β-gallium(II) sulfide by HSE => computed band gap 2.3 eV [measured: band gap 2.5 eV]
trigonal Ag4ZnTeO6 (P3_112) by HSE => computed band gap 1.2 eV
tetragonal Tl2BaIn2I6 (I4/mmm) by r²SCAN+rVV10 => computed band gap 2.0 eV
rhombohedral Ca2AlTaO6 (R-3) by DD-r²SCANH with spin-orbit coupling => computed band gap 6.8 eV
monoclinic phosphorus oxynitride (Cc) by HSE => computed band gap 6.7 eV
orthorhombic lithium tetrafluoroaluminate (C222_1) by r²SCAN => computed band gap 8.6 eV
orthorhombic KCuZrTe3 (Cmcm) by r²SCAN => computed band gap 0.0 eV
trigonal GeTe3I2 (P-3m1) by HSE => computed band gap 1.1 eV